DFT results

rhombohedral Li2Zr2P3 (R-3m, rhombohedral) by linear response in PBEsol → EPC constant λ 0.38
Sb2(NH3)O3 (P31m) by r2SCAN+rVV10 → magnetic moment per atom 0.00 Bohr magnetons per atom
KCu2Si (R-3m) by r²SCAN → 300 K resistivity of 8-nm-wide square nanowires calculated with the r²SCAN functional 19.1 μΩ-cm
cubic silver oxide (Fm-3m, cubic) by r²SCAN → ΔHf 0.12 eV atom⁻¹ [measured: Ag2O (Pn-3m): formation enthalpy = -31.1 kJ/mol (298.15 K)]